r²SCAN+rVV10 gives Sc4Ge5Cl (Cmcm) a D_calc of 5.13 g/cc, a formation energy ΔE_cp relative to the most competing phases of 49 meV atom⁻¹, an E_coh per atom of 4.81 eV/atom and a DOS at the Fermi level of 0.31 per eV per atom.
hybrid DFT (HSE06) predicts that Na6WN4 (P63mc) has a calculated minimum direct energy gap of 2.68 eV and a calculated band gap including spin-orbit coupling of 2.68 eV.